At the r2SCAN level, the (011) surface of CoBe$_{2}$ [Cmcm, orthorhombic] (no spin) shows a surface energy per unit area of 2.8 J m-2.